{"formula": "gaseous TiCl3(SMe)", "case": "name: trichloro(methanethiolato)titanium", "xc": "binary-encounter-Bethe (BEB) theory on G0W0 levels//ωB97X-D3(BJ)", "remark": "not checked against measurements", "total electron-impact ionization cross section at 70 eV [Å²]": 20.4, "total electron-impact ionization cross section at 100 eV [Å²]": 19.6, "total electron-impact ionization cross section at 200 eV [Å²]": 15.2, "total electron-impact ionization cross section at 500 eV [Å²]": 8.74, "total electron-impact ionization cross section at 1000 eV [Å²]": 5.25}
{"formula": "gaseous TiH(vinyl)3", "case": "name: hydridotrivinyltitanium", "xc": "binary-encounter-Bethe (BEB) theory on Hartree-Fock orbitals with an ωB97M-V threshold", "remark": "not checked against measurements", "total electron-impact ionization cross section at 70 eV [Å²]": 18.8, "total electron-impact ionization cross section at 100 eV [Å²]": 18.2, "total electron-impact ionization cross section at 200 eV [Å²]": 14.3, "total electron-impact ionization cross section at 500 eV [Å²]": 8.37, "total electron-impact ionization cross section at 1000 eV [Å²]": 5.07}
{"formula": "gaseous As(NH2)3", "case": "name: triaminoarsine", "xc": "binary-encounter-Bethe (BEB) theory on G0W0 levels//ωB97X-D3(BJ)", "remark": "not checked against measurements", "total electron-impact ionization cross section at 70 eV [Å²]": 12.6, "total electron-impact ionization cross section at 100 eV [Å²]": 12.2, "total electron-impact ionization cross section at 200 eV [Å²]": 9.59, "total electron-impact ionization cross section at 500 eV [Å²]": 5.60, "total electron-impact ionization cross section at 1000 eV [Å²]": 3.38}
{"formula": "gaseous Sb(tBu)Cl2", "case": "name: (tert-butyl)dichloroantimony", "xc": "binary-encounter-Bethe (BEB) theory on G0W0 levels//ωB97X-D3(BJ)", "remark": "not checked against measurements", "total electron-impact ionization cross section at 70 eV [Å²]": 23.1, "total electron-impact ionization cross section at 100 eV [Å²]": 22.0, "total electron-impact ionization cross section at 200 eV [Å²]": 16.9, "total electron-impact ionization cross section at 500 eV [Å²]": 9.61, "total electron-impact ionization cross section at 1000 eV [Å²]": 5.75}
{"formula": "gaseous BMe2(SiMe3)", "case": "name: dimethyl(trimethylsilyl)borane", "xc": "binary-encounter-Bethe (BEB) theory on Hartree-Fock orbitals with an ωB97M-V threshold", "remark": "not checked against measurements", "total electron-impact ionization cross section at 70 eV [Å²]": 20.1, "total electron-impact ionization cross section at 100 eV [Å²]": 19.3, "total electron-impact ionization cross section at 200 eV [Å²]": 15.0, "total electron-impact ionization cross section at 500 eV [Å²]": 8.62, "total electron-impact ionization cross section at 1000 eV [Å²]": 5.18}
{"formula": "gaseous Mg(OH)(acac)", "case": "name: (acetylacetonato)(hydroxo)magnesium", "xc": "binary-encounter-Bethe (BEB) theory on Hartree-Fock orbitals with an ωB97M-V threshold", "remark": "not checked against measurements", "total electron-impact ionization cross section at 70 eV [Å²]": 17.0, "total electron-impact ionization cross section at 100 eV [Å²]": 17.0, "total electron-impact ionization cross section at 200 eV [Å²]": 14.1, "total electron-impact ionization cross section at 500 eV [Å²]": 8.50, "total electron-impact ionization cross section at 1000 eV [Å²]": 5.21}
{"formula": "gaseous SbS2", "case": "name: antimony disulfide", "xc": "binary-encounter-Bethe (BEB) theory on G0W0 levels//ωB97X-D3(BJ)", "remark": "not checked against measurements", "total electron-impact ionization cross section at 70 eV [Å²]": 12.7, "total electron-impact ionization cross section at 100 eV [Å²]": 11.6, "total electron-impact ionization cross section at 200 eV [Å²]": 8.38, "total electron-impact ionization cross section at 500 eV [Å²]": 4.57, "total electron-impact ionization cross section at 1000 eV [Å²]": 2.68}
{"formula": "gaseous InMe2(CH2tBu)", "case": "name: dimethyl(neopentyl)indium", "xc": "binary-encounter-Bethe (BEB) theory on G0W0 levels//ωB97X-D3(BJ)", "remark": "not checked against measurements", "total electron-impact ionization cross section at 70 eV [Å²]": 26.4, "total electron-impact ionization cross section at 100 eV [Å²]": 25.5, "total electron-impact ionization cross section at 200 eV [Å²]": 20.2, "total electron-impact ionization cross section at 500 eV [Å²]": 11.9, "total electron-impact ionization cross section at 1000 eV [Å²]": 7.22}
{"formula": "gaseous GeCl3(NMe2)", "case": "name: trichloro(dimethylamino)germane", "xc": "binary-encounter-Bethe (BEB) theory on G0W0 levels//ωB97X-D3(BJ)", "remark": "not checked against measurements", "total electron-impact ionization cross section at 70 eV [Å²]": 21.2, "total electron-impact ionization cross section at 100 eV [Å²]": 20.4, "total electron-impact ionization cross section at 200 eV [Å²]": 15.8, "total electron-impact ionization cross section at 500 eV [Å²]": 9.09, "total electron-impact ionization cross section at 1000 eV [Å²]": 5.46}
{"formula": "gaseous Sc(SMe)3", "case": "name: tris(methanethiolato)scandium", "xc": "binary-encounter-Bethe (BEB) theory on Hartree-Fock orbitals with an ωB97M-V threshold", "remark": "not checked against measurements", "total electron-impact ionization cross section at 70 eV [Å²]": 23.8, "total electron-impact ionization cross section at 100 eV [Å²]": 22.5, "total electron-impact ionization cross section at 200 eV [Å²]": 17.1, "total electron-impact ionization cross section at 500 eV [Å²]": 9.74, "total electron-impact ionization cross section at 1000 eV [Å²]": 5.83}
{"formula": "gaseous MgI(NH2)", "case": "name: amidoiodomagnesium", "xc": "binary-encounter-Bethe (BEB) theory on G0W0 levels//ωB97X-D3(BJ)", "remark": "not checked against measurements", "total electron-impact ionization cross section at 70 eV [Å²]": 11.3, "total electron-impact ionization cross section at 100 eV [Å²]": 10.4, "total electron-impact ionization cross section at 200 eV [Å²]": 7.63, "total electron-impact ionization cross section at 500 eV [Å²]": 4.23, "total electron-impact ionization cross section at 1000 eV [Å²]": 2.50}
{"formula": "gaseous MoCl2Br", "case": "name: bromodichloromolybdenum", "xc": "binary-encounter-Bethe (BEB) theory on G0W0 levels//ωB97X-D3(BJ)", "remark": "not checked against measurements", "total electron-impact ionization cross section at 70 eV [Å²]": 16.1, "total electron-impact ionization cross section at 100 eV [Å²]": 15.4, "total electron-impact ionization cross section at 200 eV [Å²]": 11.8, "total electron-impact ionization cross section at 500 eV [Å²]": 6.78, "total electron-impact ionization cross section at 1000 eV [Å²]": 4.07}